Simulation summary

Calculations on the reaction Ru(cod)(CO)3* → Ru(cod)(CO)2* + CO* on Ru(0001) precovered with 7.5 CO per nm² (1.59 nm² cell, cod: 1,5-cyclooctadiene) with rev-vdW-DF2 yield a Ru–O distance in the transition state, breaking bond of 2.71 Å, a modulus of the imaginary harmonic frequency of the transition structure on a rigid slab of 70 1/cm, a q_Bader(ads) at the TS of -0.65 e and a zero-point energy contribution to the forward activation barrier of 0.01 eV.